Computed values

We ran MACE-MPA-0 (machine-learned potential) on MgAsP [#33] and found that its formation energy is -0.30 eV/atom.
We ran DFT (r2SCAN) on the Mg$_5$Rh$_6$Si(010) surface [#65] (12.9 Å thin film) and found that its surface energy is 1.65 J m⁻².
When the neutral germanium vacancy (VGe) (next to 4 Si) in SnSi$_2$Ge$_3$ [#186] (supercell of 36 atoms) is calculated with DFT (r2SCAN), the average displacement of first-nearest-neighbor atoms away from the defect site is -0.628 Å and the largest displacement of a host atom is 2.200 Å.
When substitutional zirconium on the tantalum site (ZrTa) in LiBa$_3$Ta$_2$O$_9$ [#164] (substitution level 1/6) is calculated with DFT-PBEsol, the ΔE$_{sub}$ is 1.85 eV.
We ran DFT (LDA) on Sc$_5$Sb$_4$S [#139] and found that its electronic density of states near the Fermi level (within about 0.2 eV) is 0.295 states/eV per atom.
We ran r2SCAN+SOC on the YScAu$_2$Ga$_2$(11-20) surface [#164] (4.4 Å thin film) and found that its surface energy is 1.43 J m⁻².
We ran DFT-PBEsol on a neutral Cu vacancy in CaCu2Ga3 [P6/mmm] (36-atom cell) and found that its electronic density of states near the Fermi level (within about 0.4 eV) is 0.287 states/eV per atom.
We ran MS0 on the Sc$_5$RhAu$_4$(110) surface [#123] (9.4 Å thin film) and found that its theoretical E$_{gap}$ is 0.00 eV.